* YGdAl4 (space group F-43m): PBEsol+SOC density of states N(E) averaged over approximately EF ± 0.2 eV 0.585 states/eV per atom, max. atomic spin moment ms 6.871 Bohr magnetons, maximum absolute local orbital moment 0.035 Bohr magnetons
* Sr2AuCu (space group Amm2): DFT-HSE06 density of states N(E) averaged over approximately EF ± 0.2 eV 0.450 states/eV per atom, Fermi-surface average of vF 5.932 10⁵ m/s
* B2 RuSi: DFT-PBEsol density of states N(E) averaged over approximately EF ± 0.2 eV 0.129 states/eV per atom, direction-averaged ωp 5.695 eV, orientation-averaged ρλ product 17.36 10⁻¹⁶ Ω m²
* NbW2Mo2C5 (space group P3m1): HISS density of states N(E) averaged over approximately EF ± 0.2 eV 0.212 states/eV per atom